We ran mBJ on zinc chloride (ZnCl2) in R-3m, no. 166 (remark: doubtful) and found that its electron effective mass is 0.79 electron masses. When yttrium scandium aluminum nitride (Y3Sc2Al3N8) in Cm, no. 8 is calculated with DFT-LDA, the electron effective mass is 0.67 electron masses. We ran DFT (PBEsol) on magnesium cadmium zinc oxide (Mg3CdZn2O6) in P3m1, no. 156 and found that its electron effective mass is 0.26 electron masses. We ran rVV10 on tungsten molybdenum telluride (WMo3Te8) in P-6m2, no. 187 (+2% strain applied along the [1-100] axis) (remark: doubtful) and found that its electron effective mass is 0.57 electron masses.